Ti4Ag2O9 (C2/m), silver on the titanium site, site 4i at 0.3 0 0.61, in equilibrium with the phases into which the crystal would decompose; r2SCAN with HSE06 band edges (remark: further charges may be stable); defect formation energy of the -2 charge state for E_F at the valence band edge 2.62 eV; defect formation energy of the -3 charge state for E_F at the valence band edge 3.74 eV
Na2S2O3 (sodium thiosulfate) (P21/c), hydrogen at an interstitial site; DD-RSH-CAM; E(+/-) - E_VBM 4.07 eV; E_CBM - E(+/-) 3.85 eV
alpha-quartz SiO2 (P3221), C on Si's site next to Ge on Si's site; HSE06; net spin moment at charge 0 0 Bohr magnetons
β-Ca2SiO4 (P21/c), Li on Ca's site, site 4e at 0.3 0.66 0.57, in the growth that favours it most; r2SCAN with HSE06 band edges (remark: further charges may be stable); defect formation energy with E_F halfway between the VBM and CBM -0.42 eV
C12H9I2N3Pb (Cc), (20-1) surface, terminated by H over H and C2I, from the bulk band edges; HSE06; electron affinity χ 3.30 eV
ZnBiF6 (P-31c), (10-11) surface, terminated by F over F, ZnF and Bi; r²SCAN; E_vac − E_F 8.34 eV
stannite Ag2CdGeSe4 (I-42m); r2SCAN+rVV10; closest Ge–Se contact distance 2.38 Å; closest Ag–Se contact distance 2.62 Å; closest Cd–Se contact distance 2.67 Å
Rh4LaSr (F-43m), (110) surface, terminated by a half-occupied layer of Rh over SrLaRh2; r²SCAN; out-of-plane displacement of outer rhodium atoms (positive away from the slab centre) -0.20 Å
tetragonal pentamolybdenum trisilicide (I4/mcm), isolated Zr solute atom; r²SCAN (remark: it replaces Mo); heat of solution ΔH_sol at the solubility limit 0.67 eV; change in volume on solute incorporation 6.2 Å³ per solute atom
B2 CdAg, neutral missing silver atom, Ag-rich; r²SCAN; ΔE_f 0.28 eV
VNbCu6Te8 (P-42m), niobium-site tungsten, in the growth that favours it most; r2SCAN+rVV10 with HSE06 band edges (remark: further charges may be stable); defect formation energy of the +1 charge state for E_F at the valence band edge -0.38 eV; defect formation energy of the 0 charge state for E_F at the valence band edge 0.78 eV
AlGa3Sr3 (C2/m), (001) surface, terminated by Sr over Al and, on the other side, terminated by SrGa over SrGa, SrGa and SrGa; r²SCAN; average surface energy of the two slab faces 0.69 J m⁻²; mean surface stress (f_xx + f_yy)/2 (tension positive) 0.9 N/m
Heusler TiFe2Si, silicon-site arsenic, in the growth that favours it most; r2SCAN with HSE06 band edges; defect formation energy of the +1 charge state for E_F at the valence band edge 0.47 eV; defect formation energy of the 0 charge state for E_F at the valence band edge 2.40 eV
Au5V (Cmmm), (001) surface, terminated by a half-occupied layer of Au over VAu2; r²SCAN; E_vac − E_F 4.77 eV
Ca2Se3O8 (P-1), (010) surface, terminated by O over O, Se and Se; r²SCAN; specific surface energy 0.12 J m⁻²
ordered NiGe0.125Si0.875 (P-1), neutral missing germanium atom, Ge-rich; r²SCAN; E_f (unrelaxed) 1.58 eV; total moment difference (final − initial) 0.0 Bohr magnetons